Al(acac)I2 adsorbed on Al-terminated NiAl(100), acac: acetylacetonate by rev-vdW-DF2 -> d_min(Al_ads-Al_surf) 2.65 Å, shortest C-Al distance (adsorbate C, surface Al) 2.10 Å, shortest O-Al distance (adsorbate O, surface Al) 1.81 Å, shortest I-Al distance (adsorbate I, surface Al) 2.89 Å, longest C–C bond in the adsorbed species 1.52 Å, intra-adsorbate Al–O bond length 1.85 Å
AlH(CH3) adsorbed on a RuAl(100) slab, Al-terminated and precovered with 2.5 EtCp per nm², slab area 1.61 × 10⁻¹⁴ cm² per cell by rev-vdW-DF2 (remark: the layer rearranges into a higher form than its reference, and a lower one may exist; the search may have missed a lower arrangement of the layer) -> d_min(Al_ads-Al_surf) 2.56 Å, shortest Al-Ru distance (adsorbate Al, surface Ru) 2.60 Å, shortest H-Al distance (adsorbate H, surface Al) 1.74 Å, intra-adsorbate Al–C bond length 2.03 Å, intra-adsorbate C–H bond length 1.10 Å, intra-adsorbate Al–H bond length 1.76 Å